Computed values

When boron antimonide [#216] is calculated with BLYP, the E$_{form}$ is 0.41 eV per atom.
When Tl2Hg3Te4 [C2/c] is calculated with r²SCAN, corrected for spin-orbit coupling, the E$_{form}$ is -0.24 eV per atom.